ZrNiSn (P6<sub>3</sub>mc) was studied in r2SCAN meta-GGA, where its Re ε<sub>r</sub> at 633 nm wavelength equals 11 and its ε″(633 nm) equals 24.

CaCuScS<sub>3</sub> (P2<sub>1</sub>/m) was studied in r2SCAN meta-GGA, where its modulus of rigidity (G) equals 37.6 GPa, its Young's modulus (Y) equals 95.4 GPa, its Poisson's ratio equals 0.27, its crystallographic density D<sub>x</sub> equals 3.47 g/cm^3, its incompressibility K equals 67.7 GPa and its elastic anisotropy (universal index) equals 0.63.

Within r2SCAN meta-GGA, ScAuIn (P-62c) is found to have an average Bader charge of Sc of 1.61 e, an average Bader charge of Au of -1.65 e and an average Bader charge of In of 0.04 e.

Within r2SCAN meta-GGA, NbCoRhGa (F-43m) is found to have a d ln M/d ln V of 0.22 and an incompressibility K of 208 GPa.